First-principles data

formula; system; functional; remark; isotropic part of the manganese-55 hyperfine interaction [MHz]; dipolar part T of the ⁵⁵Mn hyperfine interaction (A∥ = a_iso + 2T) [MHz]
baddeleyite-type HfO2; manganese-on-hafnium substitution (Mn_Hf), charge -1, spin 2, about C1 symmetry, nucleus: Mn with 6 O at 1.88 to 2.26 Å, part of the defect and with the most spin; PBEsol on HSE06 geometries; "transition-metal guests' couplings missed their lab check; the orbital term is left out, and may be large"; -115; 28.5